Simulation summary

C in place of N at the 180° domain wall on (10-10) in wurtzite AlN, the zigzag inversion boundary IDB*, at +2% biaxial strain across the polar axis, charge -1, one defect per 93 Å² of wall; r2SCAN+rVV10; shortest C bond length at the most stable site at the domain wall: 1.90 Å; QTAIM (Bader) net charge of C at its lowest-energy position at the domain wall: -3.10 e; smallest C bond length, lower-energy domain: 1.91 Å; Bader charge of C in its preferred domain: -3.09 e